First-principles data

According to PBEsol at r2SCAN's lattice, a N_O center in cubic yttrium oxide (space group Ia-3) (charge -1, C1 symmetry) has a mean distance from N to 4 Y neighbours (for the defect's N) of 2.235 Å.